DFT results

Formula & Theory & Remark & Electron barrier [eV] & Hole barrier [eV] \\
\hline
V2AlC on BeTe(001) & r2SCAN with HSE06 band edges & this method failed its lab check & 1.82 & 0.59 \\